According to DFT (r2SCAN), the (103) surface of chalcopyrite ZnSnAs2 (space group I-42d) has a surface energy γ of 0.76 J m⁻².
According to r²SCAN+rVV10, a (10-11) slab of phosphorus trifluoride (PF3) (space group #186) has a surface energy γ of 0.13 J m⁻².
At the r²SCAN+rVV10 level, the (100) surface of YIn11N12 (space group Cm) shows a surface energy γ of 1.61 J m⁻².
At the r²SCAN+D4 level, a (10-13) slab of cadmium sulphide (CdS) (space group #194) shows a surface energy γ of 0.45 J m⁻².
According to r²SCAN+rVV10, a (111) slab of luzonite-type In0.25Ga0.75N (remark: may be polar) has a surface energy γ of 2.29 J m⁻².
At the DFT (r2SCAN) level, a (102) slab of SrZnBiH (space group #129) shows a surface energy γ of 0.36 J m⁻².
According to r²SCAN+rVV10, a (20-3) slab of Cs5RbIn2Bi2As2 (space group #12) has a surface energy γ of 0.29 J m⁻².
At the r²SCAN+U level, the (10-14) surface of Na2MgMnF6 (space group R3) shows a surface energy γ of 0.72 J m⁻².
At the DFT-PBEsol level, a (01-15) slab of Ca2Pt3In (space group #166) shows a surface energy γ of 1.18 J m⁻².
According to r²SCAN+rVV10, a (100) slab of Cs3(P2O2F10)(PF6) (space group #2) has a surface energy γ of 0.20 J m⁻².
According to DFT (r2SCAN), a (103) slab of BaMg2BiSb (space group #62) (remark: perhaps lowered by a distortion) has a surface energy γ of 0.58 J m⁻².
According to DFT (r2SCAN), a (112) slab of Sc3ZnAl7Ge (space group #47) has a surface energy γ of 1.33 J m⁻².
According to DFT (r2SCAN), a (0001) slab of copper antimony ditelluride (CuSbTe2) (space group #156) has a surface energy γ of 0.16 J m⁻².
According to DFT (r2SCAN), a (11-20) slab of lanthanum metaborate (LaB3O6) (space group #173) has a surface energy γ of 0.45 J m⁻².
At the DFT (r2SCAN) level, a (130) slab of YSc2O4 (space group #63) shows a surface energy γ of 1.18 J m⁻².
According to DFT (r2SCAN), the (001) surface of Gd2Mn2Ni5Cu3 (space group Cmcm) has a surface energy γ of 1.80 J m⁻².